Simulation summary

* Y2BiO2(101) (I4/mmm), outermost layer a half-occupied layer of Bi, subsurface O: r2SCAN meta-GGA tensile surface stress averaged over directions 0.8 N/m
* orthorhombic perovskite ScVO3(001), outermost layer 2 O, subsurface O: r²SCAN+U tensile surface stress averaged over directions 2.4 N/m
* CrTa2O6(100) (P4_2/mnm), outermost layer 3 O, subsurface CrTa2: r2SCAN meta-GGA tensile surface stress averaged over directions 0.0 N/m
* Zr5Si2Te (I4/mcm), (101) surface, ending in half a plane of Zr over Zr and Si: r2SCAN meta-GGA tensile surface stress averaged over directions 1.2 N/m
* gamma′-Cu3Al(010), outermost layer a half-occupied layer of Cu, subsurface CuAl: r2SCAN meta-GGA tensile surface stress averaged over directions 1.4 N/m
* Cd4ZnO5(11-20) (R3m), outermost layer Cd4ZnO5, subsurface Cd4ZnO5: r2SCAN meta-GGA tensile surface stress averaged over directions -0.2 N/m
* Ruddlesden-Popper Sr3Mn2O7(001), outermost layer O, subsurface Sr: r²SCAN+U tensile surface stress averaged over directions 1.3 N/m
* NdAuSb(10-10) (P6_3/mmc), outermost layer 0.5 Nd (out of 2 Nd), subsurface Au (out of AuSb), Sb (out of AuSb), 1.5 Nd (out of 2 Nd) and AuSb: r2SCAN meta-GGA tensile surface stress averaged over directions 0.5 N/m
* C15 SrPt2(100), outermost layer a half-occupied layer of Pt, subsurface Sr: r2SCAN meta-GGA tensile surface stress averaged over directions 1.7 N/m
* LiSrSb (Pnma), (101) surface, ending in Li over Sb: r²SCAN+rVV10 tensile surface stress averaged over directions 0.0 N/m
* TbSb (Fm-3m), (110) surface, ending in TbSb over TbSb: r²SCAN+rVV10 tensile surface stress averaged over directions 1.2 N/m
* MnU2N3(101) (Immm), outermost layer U, subsurface N: r2SCAN meta-GGA tensile surface stress averaged over directions 1.1 N/m
* Zr4GeP (P4/mcc), (112) surface, ending in Zr over Zr2GeP: r2SCAN meta-GGA tensile surface stress averaged over directions 1.9 N/m
* HfZrAu2Ga2(0001) (P-6m2), outermost layer a half-occupied layer of Zr, subsurface Ga: r2SCAN meta-GGA tensile surface stress averaged over directions -1.0 N/m
* NiPt4 (I4/m), (110) surface, ending in half a plane of Ni over Pt: r2SCAN meta-GGA tensile surface stress averaged over directions 2.6 N/m
* ThCr2Si2-type SrCo2P2(001) (I4/mmm), outermost layer a half-occupied layer of Sr, subsurface P: r2SCAN meta-GGA tensile surface stress averaged over directions 1.2 N/m
* Ba2VN3 (Cmce), (010) surface, ending in Ba over N: r2SCAN meta-GGA tensile surface stress averaged over directions 1.7 N/m
* CuSb2F12 (copper(II) hexafluoroantimonate) (P-1), (010) facet, outermost layer 2 F (out of 6 F), subsurface Sb, 4 F (out of 6 F) and Cu: r²SCAN+rVV10 tensile surface stress averaged over directions 0.2 N/m
* LaMnSi2(100) (Cmcm), outermost layer LaMnSi2, subsurface LaMnSi2: r2SCAN meta-GGA tensile surface stress averaged over directions 1.1 N/m
* Pr6N3S4Br(103) (Pnma), outermost layer Br (out of SBr), subsurface PrS, PrBr, S, S (out of SBr) and S: r2SCAN meta-GGA (remark: 4f levels left out) tensile surface stress averaged over directions 0.1 N/m
* Be (beryllium) (P6_3/mmc), (0001) facet, outermost layer Be, subsurface Be: r2SCAN meta-GGA tensile surface stress averaged over directions 3.5 N/m
* CaPd4Ag(100) (F-43m), outermost layer a half-occupied layer of Ag, subsurface 2 Pd: r2SCAN meta-GGA tensile surface stress averaged over directions 0.8 N/m
* LaRu2B2(111) (Fddd), outermost layer La, subsurface B: r2SCAN meta-GGA tensile surface stress averaged over directions 1.8 N/m
* Pr3Tl5 (Cmcm), (110) surface, ending in Tl over Pr: r2SCAN meta-GGA tensile surface stress averaged over directions 0.8 N/m